Crystal  Symmetry  System  Functional  Result
Y2Re4SiGeC2  Amm2  +1.6% biaxial strain in the (001) plane  DFT (PBEsol)  longest center-to-vertex distance in the Ge coordination polyhedron 2.547 Å; lattice strain perpendicular to the (001) planes -1.339 %
Ca2TiPbO6  Fm-3m  -  LAK  hole effective mass (harmonic mean over directions) 1.226 m_0
Mn2NiAg  #123  -  DFT-LDA  mean atomic volume 13 Å³/atom
Rb2PdAgF6  Fm-3m  on the lattice of K2PdAgF6  rev-vdW-DF2  density of states within about 0.2 eV of the Fermi energy 0.376 states/eV per atom
Ti3C2Ge  P63/mmc  -  r2SCAN meta-GGA  heat of formation -1.0 eV/atom
KNa2AgO2  I4mm  -  MACE-MPA-0 (machine-learned potential)  incompressibility 34 GPa
CdZrCSe  #156  uniaxially strained by -2% along [0001]  SevenNet-l3i5 (machine-learned potential)  mean atomic volume 24 Å³/atom
Mg4S2SeTe  #156  -  DFT-LDA  calculated lowest direct band-gap energy E_dir 1.142 eV